Calculated properties

HSE06 gives Sn on Si's site next to interstitial Cu in alpha-quartz SiO2 [P3221] (charge +2, spin 1/2, about C1 symmetry, nucleus: Si with 4 O at 1.57 to 1.68 Å, 2.75 Å from the atom with the most spin) (remark: the isotropic part lacks core polarization) an eigenvalue of A(²⁹Si) closest to zero of 2.27 MHz, a middle principal silicon-29 HFC value by magnitude of 3.47 MHz and a silicon-29 hyperfine interaction along the principal axis of strongest coupling of 4.21 MHz.
r²SCAN predicts that a pair made of Ga incorporated on the Al sublattice and a N vacancy in AlN (aluminum nitride) (charge +3, atom: Al with 4 N at 1.83 to 2.20 Å and 3 Al at 2.64 Å, 2.6 Å from the defect) has a ground-state Bader charge of Al of 2.39 e and an Al Bader charge variation ΔQ with respect to the perfect lattice of -0.02 e.
PBEsol + harmonic transition-state theory on rescaled r²SCAN geometries and vibrations predicts that interstitial Cl diffusion in PtAl<sub>2</sub> (platinum dialuminide) [Fm-3m] (in its equilibrium configuration Cl kicks out a host Pt atom and occupies its site) (remark: not checked against measurements; the lowest interstitial has a host atom off its site, which may take a high barrier to reach; in the undisturbed crystal it would dissolve less, bind to vacancies much more strongly and perhaps move faster; an unconverged hop may be higher; reaching this path from the most stable site may cost more) has a base-10 logarithm of the diffusivity D (m²/s) at 100 °C of -36.4, a base-10 logarithm of the diffusivity D (m²/s) at 400 °C of -23.3, a base-10 logarithm of the diffusivity D (m²/s) at 800 °C of -17.2, an activation energy for diffusion from the Arrhenius slope at 400 °C of 2.17 eV and a log₁₀[D₀/(m² s⁻¹)] at 400 °C of -7.0.
r²SCAN+rVV10 predicts that a shorted capacitor of wurtzite Al0.67Sc0.33N (0001) between Si-ended NiSi2(111) electrodes (8 cation planes thick, ordered alloy with zigzag chains of the rarer cation, fluorite-type NiSi2 strained to fit the film, abrupt single-domain model, polarized from bottom to top, with one N vacancy in the outermost layer at the top interface, one per 83 Å², neutral cell, planes counted from the interface that the polarization points away from) (remark: not checked against measurements) has an out-of-plane polar off-centering of cations relative to anions in cation plane 1 of 0.46 angstrom, an out-of-plane polar off-centering of cations relative to anions in cation plane 2 of 0.51 angstrom, an out-of-plane polar off-centering of cations relative to anions in cation plane 3 of 0.49 angstrom, an out-of-plane polar off-centering of cations relative to anions in cation plane 4 of 0.50 angstrom, an out-of-plane polar off-centering of cations relative to anions in cation plane 5 of 0.50 angstrom and an out-of-plane polar off-centering of cations relative to anions in cation plane 6 of 0.49 angstrom.